Calculated properties

hybrid DFT (HSE06) gives BeMg3S2Se2 (No. 160) (-2.25% biaxial strain in (10-10), no Poisson relaxation) an avg. NN distance r_NN of 2.335 Å, a minimum first-shell coordination distance d_min of Mg of 2.388 Å and a longest Mg–neighbour distance in the first coordination sphere of 2.498 Å.
hybrid DFT (HSE06) predicts that 8H-SiC (P63mc) (+3.6% shear strain between [11-20] and [1-100]) has an avg. NN distance r_NN of 1.869 Å, a minimum first-shell coordination distance d_min of C of 1.869 Å and a longest C–neighbour distance in the first coordination sphere of 1.895 Å.
DFT (r2SCAN) predicts that Ba2Sb2O7 (No. 12) (using the Ba2As2O7 cell parameters) has an avg. NN distance r_NN of 1.984 Å and an average Sb-site bond length (4 nearest neighbors) of 1.872 Å.
DFT-PBEsol predicts that Fe5GaCd2 (No. 123) (using the Fe5GaAl2 cell parameters) has an avg. NN distance r_NN of 2.396 Å and an average Cd-site bond length (8 nearest neighbors) of 2.475 Å.
DFT (r2SCAN) gives NaSrHfNbO6 (No. 216) (+3% biaxial strain in (001), no Poisson relaxation) an avg. NN distance r_NN of 2.191 Å, a minimum first-shell coordination distance d_min of Sr of 2.894 Å and a longest Sr–neighbour distance in the first coordination sphere of 2.936 Å.
r2SCAN+D3(BJ) predicts that TaMo3S7Te (No. 156) (+2.25% [11-20]/[1-100] shear strain) has an avg. NN distance r_NN of 2.437 Å, a minimum first-shell coordination distance d_min of Mo of 2.384 Å and a longest Mo–neighbour distance in the first coordination sphere of 2.431 Å.
DFT (r2SCAN) gives MnAl6Ge2 (No. 189) (using the MnAl6Si2 cell parameters) an avg. NN distance r_NN of 2.484 Å and an average Ge-site bond length (9 nearest neighbors) of 2.689 Å.
DFT-PBEsol predicts that VSnO4 (No. 109) (↑↓↑↓ spin order) has an avg. NN distance r_NN of 1.939 Å.
DFT (r2SCAN) predicts that Zr3AlC (No. 221) (+1% biaxial strain in (001), no Poisson relaxation) has an avg. NN distance r_NN of 2.459 Å, a minimum first-shell coordination distance d_min of Zr of 2.259 Å and a longest Zr–neighbour distance in the first coordination sphere of 2.282 Å.
DFT (r2SCAN) gives Hf2GaN (R-3m) (-1.5% uniaxial strain along [11-20], other dimensions held) an avg. NN distance r_NN of 2.377 Å, a minimum first-shell coordination distance d_min of N of 2.219 Å and a longest N–neighbour distance in the first coordination sphere of 2.239 Å.
DFT (r2SCAN) predicts that YTiNi (No. 62) (using the ScTiNi cell parameters) has an avg. NN distance r_NN of 2.368 Å and a mean distance between the Y site and its first-shell neighbors of 2.601 Å.
DFT-PBEsol gives RhZn7 (No. 225) (using the RhPd7 cell parameters) an avg. NN distance r_NN of 2.730 Å and an average Zn-site bond length (12 nearest neighbors) of 2.730 Å.
DFT (r2SCAN) predicts that Ti3AlC2 MAX phase (-3% biaxial strain in (11-20), no Poisson relaxation) has an avg. NN distance r_NN of 2.176 Å, a minimum first-shell coordination distance d_min of C of 2.032 Å and a longest C–neighbour distance in the first coordination sphere of 2.168 Å.
DFT (r2SCAN) gives Li6UO6 (R-3m) (+3% uniaxial strain along [1-100], other dimensions held) an avg. NN distance r_NN of 1.965 Å, a minimum first-shell coordination distance d_min of U of 2.099 Å and a longest U–neighbour distance in the first coordination sphere of 2.105 Å.
DFT-PBEsol predicts that Bi-IV (No. 64) (-2.25% biaxial strain in (010), no Poisson relaxation) has an avg. NN distance r_NN of 3.275 Å, a minimum first-shell coordination distance d_min of Bi of 3.232 Å and a longest Bi–neighbour distance in the first coordination sphere of 3.602 Å.
DFT (r2SCAN) predicts that AgCu2I4 (No. 111) (+2% biaxial strain in (110), no Poisson relaxation) has an avg. NN distance r_NN of 2.640 Å, a minimum first-shell coordination distance d_min of I of 2.606 Å and a longest I–neighbour distance in the first coordination sphere of 2.825 Å.